* AgHgSI (P212121): r2SCAN+rVV10 elastic constant (C44) 6.3 GPa, elastic constant (C55) 3.7 GPa, elastic constant (C66) 7.0 GPa
* TlRb3As2 (No. 72): r2SCAN+rVV10 band centre from the valence band top (filled shells, As 4s) -9.25 eV, electrons per atom (filled shells, As 4p) 4.2, band centre from the valence band top (filled shells, As 4p) -0.92 eV
* La6AgAl (I4/mmm): r²SCAN nearest neighbours (La–Ag) 3.30 Å, nearest neighbours (La–Al) 3.30 Å, nearest neighbours (La–La) 3.34 Å
* Cu3La3Sb4 (No. 220): r²SCAN mean Bader basin volume (La) 22.1 Å³, mean Bader basin volume (Cu) 16.2 Å³, mean Bader basin volume (Sb) 31.7 Å³